Simulation summary

r2SCAN meta-GGA predicts that FeO5S (P4/n) has a calculated band gap Eg of 0.00 eV.

HSE06 hybrid DFT gives AgFRaSe (Cmme) a calculated band gap Eg of 2.90 eV.

HSE06 hybrid DFT gives HgO2Tl2 (C2/m) a calculated band gap Eg of 2.01 eV.

HSE06 hybrid DFT gives O6Ta3Tm (R32) (remark: 4f levels left out) a calculated band gap Eg of 2.25 eV.

HSE06 hybrid DFT predicts that O6TeTl2 (P-31m) has a calculated band gap Eg of 0.00 eV.

In the lab, Al2BaS4 (cubic, Pa-3) shows a band gap of 4.1 eV. HSE06 hybrid DFT predicts that Al2BaS4 (Ama2) has a calculated band gap Eg of 4.68 eV.

r2SCAN meta-GGA gives antiperovskite Sr3SnO (Pm-3m) (no spin) a calculated band gap Eg of 0.05 eV.

HSE06 hybrid DFT predicts that Ga2MgO4 (R3m) has a calculated band gap Eg of 4.36 eV.

r²SCAN+rVV10 gives H3MnN (Pma2) a calculated band gap Eg of 1.78 eV.

HSE06 hybrid DFT predicts that La3ScSe6 (R-3c) has a calculated band gap Eg of 1.84 eV.

r²SCAN+U predicts that AgCr2LiO4 (P-3m1) has a calculated band gap Eg of 2.42 eV.

HSE06 hybrid DFT gives Au3Cs3Sb2 (I-43m) a calculated band gap Eg of 0.84 eV.

HSE06 hybrid DFT predicts that CsIrO4 (C2/c) has a calculated band gap Eg of 1.85 eV.

HSE06 hybrid DFT gives Cs2GeI6 (Fm-3m) a calculated band gap Eg of 0.33 eV.

HSE06 hybrid DFT gives Tl2PtCl6 (Fm-3m) a calculated band gap Eg of 2.57 eV.

r2SCAN meta-GGA gives BeCu2Mg2Si (Ama2) a calculated band gap Eg of 0.00 eV.